Simulation summary

compound  symmetry  system  theory  remark  defect formation enthalpy ΔHf [eV]
Hf3S3Se2Te  P3m1  neutral S antisite on the Te site (STe), 36-atom supercell, referenced to the pure elements  HSE06+D3(BJ)  doubtful: it includes the strain energy of another functional's geometry  -1.31
Co7NiB8  Pm  neutral B vacancy (site 3 of 8), 32-atom cell, from the pure elements  r2SCAN+rVV10  -  1.23
Zr6RhSb2  P31m  neutral Rh interstitial, 27-atom cell, from the pure elements  PET-OMat-S (machine-learned potential)  -  1.23
CdAl2SnO6  R3  neutral Cd antisite on the Al site (CdAl) (site 1 of 2), 40-atom supercell, referenced to the pure elements  DFT-PBEsol  -  7.45
Ca2Pt3CuGa4  P-4m2  neutral Ga vacancy defect (VGa) (site 1 of 3), 30-atom supercell, referenced to the pure elements  PET-OMat-S (machine-learned potential)  -  1.61
WMo11  Immm  neutral Mo vacancy defect (VMo) (site 5 of 5), supercell size: 24 atoms, chemical potential limit: W-rich  DFT-HSE06  doubtful: it includes the strain energy of another functional's geometry  3.95
Sr2Rh5Ge4  Fmmm  neutral Ge vacancy defect (VGe), 33-atom supercell, referenced to the pure elements  MACE-MPA-0 (machine-learned potential)  -  2.18
Y4AsP2  P21/m  neutral As-on-P antisite, 28-atom cell, from the pure elements  r2SCAN+SOC  doubtful: it includes the strain energy of another functional's geometry  0.24
ordered AgBr0.75I0.25  I-42m  neutral Br antisite on the I site (BrI), 32-atom supercell, referenced to the pure elements  DFT-r2SCAN  -  -0.17
CaCo3V4O12  Im-3  neutral vanadium vacancy defect (Va_V), 40-atom supercell, referenced to the pure elements  r2SCAN+rVV10  -  5.69
MgPbSn4Se6  P2/m  neutral O interstitial (O_i), 24-atom supercell, referenced to the pure elements  DFT-HSE06  doubtful: it includes the strain energy of another functional's geometry  -0.85
CaCuZnAl  R3m  neutral Ca vacancy defect (VCa), 32-atom supercell, referenced to the pure elements  SevenNet-0 (machine-learned potential)  -  2.18
RbCl2  I4/mmm  neutral Ar interstitial (Ar_i), supercell size: 30 atoms, chemical potential limit: Rb-rich  WC  doubtful: it includes the strain energy of another functional's geometry  0.25
BaAu2O2  I41/amd  neutral O vacancy defect (VO), 30-atom supercell, referenced to the pure elements  SevenNet-l3i5 (machine-learned potential)  -  2.06
Cd4Hg2Se5Te  Cm  neutral Cd vacancy defect (VCd) (site 2 of 4), 36-atom supercell, referenced to the pure elements  DFT-r2SCAN  -  3.29
Ti5Te  Cmmm  neutral Ti vacancy defect (VTi) (site 3 of 3), supercell size: 36 atoms, chemical potential limit: Ti-rich  DFT-PBEsol  -  1.79
AgCuSnTe3  P21/m  neutral Te-on-Sn antisite, 24-atom cell, from the pure elements  DFT-HSE06  doubtful: it includes the strain energy of another functional's geometry  0.69
SrCu3O4  Pm-3n  neutral O vacancy defect (VO), 32-atom supercell, referenced to the pure elements  DFT-PBEsol  -  1.91
Ba4SbTe2Br  I4/mmm  neutral Sb-on-Te antisite, 40-atom cell, from the pure elements  DFT-r2SCAN  -  2.37
Nb2WMoSi8  Cmm2  neutral H interstitial, 36-atom cell, from the pure elements  DFT-PBEsol  -  0.31
ScZrRuAg  P4mm  neutral Ru vacancy defect (VRu), 32-atom supercell, referenced to the pure elements  PET-OMat-S (machine-learned potential)  -  2.02
ScPtIn2  C2/m  neutral Pt antisite on the In site (PtIn) (4-fold site), 32-atom supercell, referenced to the pure elements  WC  doubtful: it includes the strain energy of another functional's geometry  -0.46
NbSi4C5  I-4m2  neutral C antisite on the Si site (CSi) (site 2 of 2), 50-atom supercell, referenced to the pure elements  r2SCAN+D3(BJ)-ATM  doubtful: it includes the strain energy of another functional's geometry  3.54
Cd2ZnS2Se  Cm  neutral S vacancy (next to 4 Cd), 24-atom cell, from the pure elements  BEEF-vdW  doubtful: it includes the strain energy of another functional's geometry  1.85
Au9CuIn2  P4/mmm  neutral In vacancy defect (VIn), 24-atom supercell, referenced to the pure elements  PET-MAD-S 1.6 (machine-learned potential)  -  0.76
MnPdP  P4/nmm  neutral Pd vacancy defect (VPd), 24-atom supercell, referenced to the pure elements  TM  doubtful: it includes the strain energy of another functional's geometry  1.58
Sr3Mg2  P4/mmm  neutral Sr vacancy defect (VSr) (site 1 of 4), supercell size: 40 atoms, chemical potential limit: Mg-rich  DFT-PBEsol  doubtful  1.43
BaLa4FeCu4O13  P4/m  neutral Cu antisite on the La site (CuLa), 46-atom supercell, referenced to the pure elements  DFT-PBEsol  -  8.61
Ti2RhPtCu2Al2  P-4m2  neutral Cu vacancy defect (VCu) (site 1 of 2), 32-atom supercell, referenced to the pure elements  DFT-PBEsol  -  0.52
LiScPdSn  F-43m  neutral Sn vacancy defect (VSn), 32-atom supercell, referenced to the pure elements  DFT (LDA)  -  4.13
SrCa2TeO6  R-3  neutral Sr vacancy defect (VSr), 40-atom supercell, referenced to the pure elements  DFT-r2SCAN  -  8.67
BaCuZn2  R-3m  neutral C interstitial, 32-atom cell, from the pure elements  DFT-HSE06  doubtful: it includes the strain energy of another functional's geometry  2.27